Simulation summary

compound & space group & case & functional & remark & result & measured \\
\hline
GaNi2Y & R-3m, rhombohedral & (11-20) surface plane, 12.3 Å thin film & r2SCAN-L & - & work function 4.08 eV & - \\
PtNi3 & I4/mmm & (100) surface, 5.4 Å film & r2SCAN+rVV10 & - & net magnetic moment 0.74 μB per atom & - \\
InS & R-3m, rhombohedral & nanosheet, 4L & rVV10 & - & hole mass (harmonic mean over directions) 2.634 m_e & - \\
HfRh3Zr2 & - & slab model of the (001) surface, thickness: approx. 15 Å, indexing: ordered cell, substitution: Co for outermost Rh & HSE06 & - & calculated band gap 0.00 eV & - \\
L12 Ni3Ge & Pm-3m & Au substituting for Ni, 4.17% Au & r2SCAN+SOC & - & density of states within about 0.4 eV of the Fermi level 0.589 states/eV per atom & - \\
Co7V3 & C2/m, monoclinic & (100) surface plane, 6.2 Å thin film & PBEsol+SOC & doubtful: it includes the strain energy of another functional's geometry & surface energy 3.02 J/m² & - \\
AlAs2Ga2N & Cm, monoclinic & (010) surface plane, 3.7 Å thin film & vdW-DF & - & electron affinity 3.33 eV & - \\
Mo3NbS8 & - & neutral Mo vacancy (V_Mo) (site 3 of 3) in a sheet, 36-atom host supercell & rMS-RPBEl & - & density of states within about 0.4 eV of the Fermi level 0.383 states/eV per atom & - \\
La2Pt2Pd4B & I4/mmm & Ni substituting for Pt, 1 in 8 & TASK & - & density of states within about 0.4 eV of the Fermi level 0.315 states/eV per atom & - \\
YMn6Ge6 & P6/mmm & As substituting for Ge (site 2 of 3), 16.7% As & PBEsol & - & density of states within about 0.4 eV of the Fermi level 0.589 states/eV per atom; spin polarisation near the Fermi level -0.79 %; net spin moment of the cell 10.95 μB; largest spin moment on one atom 1.940 μB & - \\
tetra-auricupride (AuCu) & - & Pt on the Cu site (Pt_Cu), 1 in every 16 substituted & r2SCAN+SOC & - & density of states within about 0.4 eV of the Fermi level 0.292 states/eV per atom & - \\
W2STe3 & Pm & - & rev-vdW-DF2 & - & volume 24.7 Å³ per atom & - \\
Sc4SiSe3 & I4/mmm & (100) surface, 13.5 Å film & HSEsol & doubtful: it includes the strain energy of another functional's geometry & surface energy 0.73 J/m² & - \\
BCdLiO3 & P-6, hexagonal & neutral Li-on-Cd antisite defect (Li_Cd), 36-atom host supercell & r2SCAN & - & net spin moment of the cell 0.926 μB; largest spin moment on one atom 0.071 μB & - \\
Ti6MoCo5 & Cmmm & - & r2SCAN & - & density of states within about 0.4 eV of the Fermi level 0.911 states/eV per atom & - \\
AlIn2Sr2 & C2/m, monoclinic & neutral interstitial H (H_i), 30-atom host supercell & r2SCAN+SOC & - & density of states within about 0.4 eV of the Fermi level 0.451 states/eV per atom & - \\
Fe3Pt & Pm-3n, cubic & neutral Fe vacancy (V_Fe), 32-atom host supercell & r2SCAN & - & mean outward shift of the defect site's first shell of neighbours -0.021 Å; largest shift of a host atom 0.126 Å & - \\
Rb2LiInF6 & Fm-3m & - & DD-r2SCANH & - & calculated widest gap near the Fermi level 11.31 eV; calculated gap between filled and empty levels 11.31 eV & - \\
SrNiH6 & R-3m & (11-20) surface, 4.7 Å film & HSE06 & - & electron affinity 2.49 eV & - \\
InKSe & Cmcm, orthorhombic & (001) surface plane, 13.0 Å thin film & r2SCAN & - & ionization potential 3.55 eV & - \\
AgBaMg & P4/nmm, tetragonal & (100) surface plane, 4.7 Å thin film & r2SCAN & doubtful: the cell may not be fully relaxed & mean distance to the nearest neighbour 2.965 Å; distance between the film's outermost nuclei 3.212 Å; shortest distance between two atoms 2.784 Å & - \\
Mg3Zn4O7 & Imm2 & neutral Zn vacancy (site 2 of 2), 28-atom cell & PBEsol & - & calculated widest gap near the Fermi level 1.549 eV; calculated gap between filled and empty levels 0.000 eV & - \\
AsAuSe & Pca2_1, orthorhombic & - & HSE06+D3 & doubtful: two programs disagree under rev-vdW-DF2 & lattice constant c 8.119 Å & - \\
YPtAu2 & I-4m2 & neutral Pt vacancy, 36-atom cell, from the pure elements & r2SCAN & - & formation energy 1.34 eV & - \\
ilmenite-type CdO3Sn & - & Cr on the Sn site (Cr_Sn), 1 in every 8 substituted & HSE06 & doubtful & calculated widest gap near the Fermi level 2.406 eV & undoped CdO3Sn (ilmenite, R-3): band gap 3.07 eV \\
InGa3Te3Se & P3m1 & - & r2SCAN+D3(BJ) & - & lattice constant a 4.057 Å; lattice constant c 17.05 Å & - \\
Al4PdY5 & P4/mmm, tetragonal & (110) surface plane, 5.0 Å thin film & HSE06 & - & calculated band gap 0.00 eV & - \\
I2Mg & R-3m, rhombohedral & nanosheet, 3L & rVV10 & - & mean electron effective mass 0.41 electron masses & - \\
L12-ordered AgCu3 & - & (111) surface plane, 6.4 Å thin film & r2SCAN & - & mean distance to the nearest neighbour 2.572 Å; distance between the film's outermost nuclei 4.469 Å; shortest distance between two atoms 2.548 Å & - \\
NbTi & P4/nmm, tetragonal & - & r2SCAN & - & density of states within about 0.2 eV of the Fermi level 1.564 states/eV per atom; mean Fermi velocity 3.446 10⁵ m/s & - \\
Mo3W3Si2 & R32 & - & r2SCAN-L & - & density of states within about 0.4 eV of the Fermi level 0.465 states/eV per atom; energy of mixing from Mo3Si and W3Si in the Pm-3n structure -3.216 meV/atom & - \\
La4Ga2Al & R-3m & Cu substituting for Ga, 1 in 8 & BLYP & - & density of states within about 0.4 eV of the Fermi level 0.983 states/eV per atom & - \\